First-principles data

PdTcO4 (P2_1/c) by revTPSS → near-Fermi-level density of states (DOS, window half-width ≈ 0.4 eV) 0.517 states/eV per atom
Si6C (I-4m2), Ge substituting for Si (site 4 of 7), 8.33% Ge by DFT (PBEsol) → near-Fermi-level density of states (DOS, window half-width ≈ 0.4 eV) 0.066 states/eV per atom
Mo2TiZrGe2 (Pmn2_1) by PET-OMat-S (machine-learned potential) → transverse wave speed cT in a polycrystalline solid 3.414 km s⁻¹, Debye temperature from elastic wave velocities 441.3 K
PtIr2Ge4(001) surface (C2/m), film thickness 11.3 Å by PET-OMat-S (machine-learned potential) → surface energy σ 1.2 J m⁻²
CrAsSe (P2_13), neutral H interstitial (H(i)), 24-atom supercell, elemental reference states by r2SCAN+rVV10 → E_form 1.0 eV
AlNiCoFe (F-43m), Ir-on-Co substitution (IrCo), sublattice concentration 1/8 by DFT (r2SCAN) (remark: doubtful) → energy of substitution -0.3 eV
Cd6SSe4Te(100) surface (C2), film thickness 19.4 Å by hybrid DFT (HSE06) → computed electronic band gap 1.8 eV
Ba2ZnSi3 (Fmmm), Al substituting for Zn, 1 in 4 by hybrid DFT (HSE06) → near-Fermi-level density of states (DOS, window half-width ≈ 0.4 eV) 0.359 states/eV per atom
La2Cu2O5 (Pbam), (010) surface, 10.4 Å film by hybrid DFT (HSE06) → computed electronic band gap 0.0 eV
wolframite-type gallium tantalate(010) surface (P2/c), film thickness 16.7 Å by DFT (r2SCAN) → IP 7.9 eV
Zr6CO (R32), neutral Zr monovacancy (VZr) (next to 2 O), 32-atom supercell by DFT (r2SCAN) → avg. 1NN radial relaxation around the defect (+ outward, − inward) 0.175 Å, largest displacement magnitude among host-lattice atoms 0.211 Å
α-uranium oxytetrafluoride by TASK → computed widest gap in the density of states around EF 3.062 eV, computed HOMO-LUMO gap 3.062 eV
1T-silicon ditelluride, Ir-on-Si substitution (IrSi), sublattice concentration 1/9 by OFR2 → near-Fermi-level density of states (DOS, window half-width ≈ 0.4 eV) 0.407 states/eV per atom
PtSmSi(110) surface (I4_1md), film thickness 5.9 Å by DFT (PBEsol) → E_vac − EF 3.6 eV
AgBC4P2N2 (Cmm2) by hybrid DFT (HSE06) → computed electronic band gap 4.4 eV
B11 TiAu (P4/nmm), Na substituting for Ti, 1 in 16 by DFT (PBEsol) → near-Fermi-level density of states (DOS, window half-width ≈ 0.4 eV) 0.724 states/eV per atom